DFT results

Task: estimate the r²SCAN+rVV10 shifted to the HSE06 gap result for PuHBrCl (space group R3m).
Answer: static refractive index n(0) 1.97, high-frequency dielectric constant 3.87, refractive index at 589 nm 2.01, static electronic birefringence 0.109, optical birefringence at 589 nm 0.137 and Abbe coefficient 25

Task: estimate the r²SCAN shifted to the HSE06 gap result for Cd2HgSrF8 (space group Pmmm).
Answer: static refractive index n(0) 1.60, high-frequency dielectric constant 2.56, refractive index at 589 nm 1.62, static electronic birefringence 0.004, optical birefringence at 589 nm 0.005 and Abbe coefficient 54

Task: estimate the r²SCAN shifted to the HSE06 gap result for Li3SbS3 (space group Pna2_1).
Answer: static refractive index n(0) 2.32, high-frequency dielectric constant 5.38, refractive index at 589 nm 2.47, static electronic birefringence 0.195, optical birefringence at 589 nm 0.238 and Abbe coefficient 11

Task: estimate the r²SCAN shifted to the HSE06 gap result for Ba3Mn3N5 (space group P-1).
Answer: static refractive index n(0) 3.42, high-frequency dielectric constant 11.7, refractive index at 589 nm 3.56, static electronic birefringence 0.941, optical birefringence at 589 nm 0.825 and direct absorption onset at α = 1 μm⁻¹ 1.15 eV